Simulation summary

Within PET-OMat-S (machine-learned potential), CdZn3S2Se2 (010) (Cm) (slab thickness = 7.9 Å) is found to have a surface energy of 0.31 J/m².
P substituting for Se (site 2 of 4) in NbMo3Se8 (P-6m2) (1 in 24) was studied in rev-vdW-DF2, where its substitution energy equals 1.22 eV.
BaAg2Ge2 (100) (I4/mmm) (slab thickness = 6.8 Å) was studied in HSE (remark: doubtful: it includes the strain energy of another functional's geometry), where its surface energy equals 0.80 J/m².
Within GW (G0W0@r2SCAN), Al8NP7 (P-4m2) is found to have a computed widest gap near the Fermi level of 1.714 eV and a computed gap between filled and empty levels of 1.714 eV.
Within GGA-PBEsol, a neutral Ni-on-Ti antisite in TiNiSi4 (C2/m) (relative to the pure elements, supercell of 36 atoms) is found to have a formation energy of 1.94 eV.
A Hf-on-Cd substitution in cadmium indium oxide (I41/amd) (1 of 4 replaced) was studied in PET-OMAD-S (machine-learned potential), where its substitution energy equals -3.44 eV.
Ca3Pt3NiPd2Ge6 (F222) was studied in GGA-PBEsol, where its transverse speed of sound in a polycrystal equals 1.757 km/s and its elastic Debye temperature equals 224.9 K.
A freestanding sheet of PbCdBr2I2 (C2/m) (number of layers: 1) was studied in HSE06+D3(BJ), where its computed band gap equals 3.57 eV.